Calculated properties

zinc thioaluminate in I-4 was studied in DD-RSH-CAM with spin-orbit coupling, where its calculated smallest vertical gap relative to the band gap Eg, both from DD-RSH-CAM equals 0.03 eV.
BeNaAs in P6₃/mmc was studied in DD-RSH-CAM with spin-orbit coupling, where its calculated smallest vertical gap relative to the band gap Eg, both from DD-RSH-CAM equals 0.29 eV.
Within DD-RSH-CAM, MgLi₂S₂ in P6₃mc is found to have a calculated smallest vertical gap relative to the band gap Eg, both from DD-RSH-CAM of 0.00 eV.
Within DD-RSH-CAM with spin-orbit coupling, sodium arsenide in Fm-3m is found to have a calculated smallest vertical gap relative to the band gap Eg, both from DD-RSH-CAM of 0.00 eV.
Within DD-RSH-CAM with spin-orbit coupling, LiNa₂As in P6₃/mmc is found to have a calculated smallest vertical gap relative to the band gap Eg, both from DD-RSH-CAM of 0.00 eV.
Be₃MgSiC₃ in P2₁/m was studied in DD-RSH-CAM, where its calculated smallest vertical gap relative to the band gap Eg, both from DD-RSH-CAM equals 0.34 eV.
Within DD-RSH-CAM with spin-orbit coupling, mercury sulfide in Pnma is found to have a calculated smallest vertical gap relative to the band gap Eg, both from DD-RSH-CAM of 0.40 eV.
ordered In₀.₅Al₀.₅Cl₂ in Pnma was studied in DD-RSH-CAM with spin-orbit coupling, where its calculated smallest vertical gap relative to the band gap Eg, both from DD-RSH-CAM equals 0.05 eV.
Within DD-RSH-CAM with spin-orbit coupling, dolomite-type MgCd(CO3)2 in R-3 is found to have a calculated smallest vertical gap relative to the band gap Eg, both from DD-RSH-CAM of 0.72 eV.
Within DD-RSH-CAM with spin-orbit coupling, BaSO4 in Pnma is found to have a calculated smallest vertical gap relative to the band gap Eg, both from DD-RSH-CAM of 0.06 eV.
Within DD-RSH-CAM with spin-orbit coupling, YLiRb₂P₂ in P-4m2 is found to have a calculated smallest vertical gap relative to the band gap Eg, both from DD-RSH-CAM of 0.27 eV.
ordered CsI₀.₂₅Cl₀.₇₅ in P4/mmm was studied in DD-RSH-CAM with spin-orbit coupling, where its calculated smallest vertical gap relative to the band gap Eg, both from DD-RSH-CAM equals 0.00 eV.
Within DD-RSH-CAM with spin-orbit coupling, As2P2Te in P212121 is found to have a calculated smallest vertical gap relative to the band gap Eg, both from DD-RSH-CAM of 0.28 eV.
Within DD-RSH-CAM with spin-orbit coupling, NaGeB₃ in Cmcm is found to have a calculated smallest vertical gap relative to the band gap Eg, both from DD-RSH-CAM of 0.00 eV.
potassium phosphide in P6₃/mmc was studied in DD-RSH-CAM, where its calculated smallest vertical gap relative to the band gap Eg, both from DD-RSH-CAM equals 0.06 eV.
Ni2In-type rubidium sulfide in P6₃/mmc was studied in DD-RSH-CAM with spin-orbit coupling, where its calculated smallest vertical gap relative to the band gap Eg, both from DD-RSH-CAM equals 0.00 eV.